First-principles data

| compound | case | method | remark | result |
|---|---|---|---|---|
| bare Mo(110) slab | reaction MoF6 → MoF4* + F* + F* at a full inhibitor layer of butanethiol (bound by BuSH → C4H9S* + ½ H2; 5.9 per nm²), less one molecule per cell,, 1.54 nm² cell | r2SCAN+rVV10 | not checked against measurements; the inhibitors move aside, over an unknown barrier | reaction energy (from the separated reactants to the adsorbed products) -3.77 eV |
| a-SiO2 slab with 4.1 surface OH per nm² | reaction [C2H3O2]* + RuCpEt(CO)2 → [C2H3O2]Ru(C5H5)Et(CO)* + CO (RuCpEt(CO)2 = dicarbonyl(cyclopentadienyl)(ethyl)ruthenium) at a full inhibitor layer of acetic acid (bound by AcOH + OH* → C2H3O2* + H2O; 3.4 per nm²), 1.45 nm² cell | rev-vdW-DF2//r2SCAN+rVV10 | not checked against measurements; one patch of a glass that a learned potential made; the slab has a lower form | reaction energy (from the separated reactants to the adsorbed products) 1.14 eV; reaction energy (from the separated reactants to the separated products) 1.33 eV |